Calculations on a surface Hf atom (bonded to 6 O, and to N of the adsorbate; 1.5 Å below the adsorbate-free surface's top heavy atom) beside the adsorbed product of the step O-H* + O-Zr(C5H5)(NMe2)2* → (O)2Zr(C5H5)(NMe2)* + HNMe2 (earlier: ZrCp(NMe2)3 binds at O-H and loses NMe2 as HNMe2) on surface-hydroxylated m-HfO₂(1̄11) (2.3 OH_t and 2.3 OH_br per nm²) (coverage 0.76 per nm²) with PBEsol ΔSCF on r2SCAN+rVV10 geometries (remark: its lab check passed, but had no case like this; the product may have lower forms; less sure for a transition metal in a compound) yield a core-level Hf 4f7/2 binding-energy shift (relative to the substrate's own line) of -0.10 eV.